Computed values

At the GGA-PBEsol level, the (100) ordered Cd₀.₂Zn₀.₈S₀.₂Se₀.₈ surface (I4̄m2) (4.0 Å slab) shows an electron affinity of 3.48 eV.
According to HSE, the (100) surface of CaMgIn (P4/nmm) (4.4 Å film) has an E_vac − E_F of 3.29 eV.
According to MEAM (force field), the (100) PtNi₈ surface (I4/mmm) (7.5 Å slab) has an E_surf of 1.87 J/m^2.
According to GGA-PBEsol, a sheet of CrPO5 has an electron affinity of 5.54 eV.
At the vdW-DF2 level, a neutral V_Nb center in barium manganese niobate (P3̄m1) (calculated in a cell of 30 atoms) shows a net spin magnetisation per cell of 5.002 μ_B and a largest single-site spin moment (m_max) of 2.551 μ_B.
At the HSE level, the (010) ordered RbAuSe₀.₅Te₀.₅ surface (Amm2) (7.0 Å slab) (remark: doubtful: the cells may differ in a second way, such as a distortion that only some of them made, so their differences needn't come from the stated change) shows a calculated lowest direct band-gap energy E_dir of 2.603 eV.
According to GGA-PBEsol, a (112̄0)-cut slab of ordered Cs₀.₈K₀.₂H (slab thickness of about 9 Å, indexed in the ordered cell, Cs atoms nearest the surface replaced with Li) has an electron affinity of 0.95 eV.
At the PET-OMat-S+D3(BJ) (machine-learned potential) level, a sheet of Sn2PtS6 (R-3) (1 layer) shows a ΔE_f of -0.47 eV/atom.
At the r²SCAN level, HfCrP (P6̄2m) shows a density of states within about 0.2 eV of the Fermi energy of 0.564 states/eV per atom.
According to r²SCAN, the (010) NiAu₅Cu₆ surface (Cmmm) (11.7 Å slab) has an E_surf of 1.27 J/m^2.
At the GGA-PBEsol level, an Al_B center (site 1 of 3) in Nb₂B₃ (C2/c) (on 1 of 30 sublattice sites) shows a substitution energy E_sub of 3.59 eV.
According to mBEEF, TiCu2F8 (P-3m1) has a ΔE_f of -2.53 eV/atom.